crystal & symmetry & theory & calculated VBM–CBM gap [eV] & experiment \\
\hline
tetragonal Cu1 Ni1 O2 & P$\bar{4}$m2, no. 115 & DFT (PBE) & 0.00 & Cu1 Ni1 O2 (phase not stated): band gap 2.4 eV (sol-gel film on p-Si) \\